Simulation summary

Q: What does r2SCAN give for amorphous P2O5 on SiGe (remark: a learned potential made the glass; this method failed its lab check)?
A: The insulator density is 1.923 g cm⁻³ and the ε_∞ of the gate dielectric is 1.993.

Q: What does r2SCAN give for the a-Si0.9Al0.1N1.3/4H-SiC insulator-semiconductor interface (remark: a learned potential made the glass)?
A: The insulator density is 2.785 g cm⁻³ and the ε_∞ of the gate dielectric is 3.900.

Task: estimate the r2SCAN result for amorphous Y2O3 on Ga2AsP (remark: a learned potential made the glass; this method failed its lab check).
Answer: insulator density 4.997 g cm⁻³ and ε_∞ of the gate dielectric 3.810

Q: What does r2SCAN give for the a-Si0.7Al0.3N1.23/GaN insulator-semiconductor interface (remark: a learned potential made the glass)?
A: The insulator density is 2.807 g cm⁻³ and the ε_∞ of the gate dielectric is 3.954.

Task: estimate the r2SCAN result for the a-In0.9Hf0.1O1.55/4H-SiC insulator-semiconductor interface (remark: a learned potential made the glass).
Answer: insulator density 6.867 g cm⁻³ and ε_∞ of the gate dielectric 4.337

Q: What does r2SCAN give for the a-Y0.9B0.1O1.29N0.14/4H-SiC insulator-semiconductor interface (remark: a learned potential made the glass)?
A: The insulator density is 4.745 g cm⁻³ and the ε_∞ of the gate dielectric is 3.858.

Q: What does r2SCAN give for amorphous Pr0.6Sc0.4O1.5 on 4H-SiC (remark: a learned potential made the glass)?
A: The insulator density is 5.393 g cm⁻³ and the ε_∞ of the gate dielectric is 4.099.

Q: What does r2SCAN give for the a-Si0.9Mg0.1O1.9/GaSb insulator-semiconductor interface (remark: a learned potential made the glass; this method failed its lab check)?
A: The insulator density is 2.335 g cm⁻³ and the ε_∞ of the gate dielectric is 2.215.

Task: estimate the r2SCAN result for amorphous HfO2 on SiGe (remark: a learned potential made the glass; this method failed its lab check).
Answer: insulator density 8.912 g cm⁻³ and ε_∞ of the gate dielectric 4.128

Q: What does r2SCAN give for the a-Si0.8Sr0.2O1.31N0.33/GaN insulator-semiconductor interface (remark: a learned potential made the glass)?
A: The insulator density is 2.853 g cm⁻³ and the ε_∞ of the gate dielectric is 2.577.

Task: estimate the r2SCAN result for the a-Mg0.7In0.3O1.15/Ge insulator-semiconductor interface (remark: a learned potential made the glass; this method failed its lab check).
Answer: insulator density 4.306 g cm⁻³ and ε_∞ of the gate dielectric 3.421

Q: What does r2SCAN give for the a-Ti0.6Si0.4O2/SiGe insulator-semiconductor interface (remark: a learned potential made the glass; this method failed its lab check)?
A: The insulator density is 2.701 g cm⁻³ and the ε_∞ of the gate dielectric is 3.243.

Task: estimate the r2SCAN result for amorphous Be0.5Hf0.5O0.91N0.39 on GaN (remark: a learned potential made the glass).
Answer: insulator density 7.289 g cm⁻³ and ε_∞ of the gate dielectric 4.401

Task: estimate the r2SCAN result for amorphous Ta0.9Nb0.1O2.5 on Si (remark: a learned potential made the glass; this method failed its lab check).
Answer: insulator density 6.322 g cm⁻³ and ε_∞ of the gate dielectric 3.926

Task: estimate the r2SCAN result for the a-Hf0.8Pr0.2O1.9/GaN insulator-semiconductor interface (remark: a learned potential made the glass).
Answer: insulator density 8.530 g cm⁻³ and ε_∞ of the gate dielectric 4.134

Q: What does r2SCAN give for the a-La0.7B0.3O1.29N0.14/GaN insulator-semiconductor interface (remark: a learned potential made the glass)?
A: The insulator density is 5.446 g cm⁻³ and the ε_∞ of the gate dielectric is 3.901.

Q: What does r2SCAN give for the a-Si0.9B0.1O1.42N0.35/GaN insulator-semiconductor interface (remark: a learned potential made the glass)?
A: The insulator density is 2.313 g cm⁻³ and the ε_∞ of the gate dielectric is 2.412.

Task: estimate the r2SCAN result for the a-Si0.6Zr0.4O2/Ge insulator-semiconductor interface (remark: a learned potential made the glass; this method failed its lab check).
Answer: insulator density 3.211 g cm⁻³ and ε_∞ of the gate dielectric 2.837

Q: What does r2SCAN give for the a-Ta0.8Ca0.2O2.2/GaN insulator-semiconductor interface (remark: a learned potential made the glass)?
A: The insulator density is 6.587 g cm⁻³ and the ε_∞ of the gate dielectric is 3.856.

Q: What does r2SCAN give for amorphous Al0.6Ti0.4O1.7 on GaN (remark: a learned potential made the glass)?
A: The insulator density is 3.096 g cm⁻³ and the ε_∞ of the gate dielectric is 3.406.

Task: estimate the r2SCAN result for the a-InPO4/GaN insulator-semiconductor interface (remark: a learned potential made the glass).
Answer: insulator density 3.794 g cm⁻³ and ε_∞ of the gate dielectric 2.594

Q: What does r2SCAN give for the a-Ba2P2O7/4H-SiC insulator-semiconductor interface (remark: a learned potential made the glass)?
A: The insulator density is 3.912 g cm⁻³ and the ε_∞ of the gate dielectric is 2.555.

Q: What does r2SCAN give for amorphous Nd0.9Si0.1O1.55 on GaN (remark: a learned potential made the glass)?
A: The insulator density is 6.314 g cm⁻³ and the ε_∞ of the gate dielectric is 3.924.

Task: estimate the r2SCAN result for amorphous Al0.6In0.4O1.29N0.14 on 4H-SiC (remark: a learned potential made the glass).
Answer: insulator density 4.579 g cm⁻³ and ε_∞ of the gate dielectric 3.491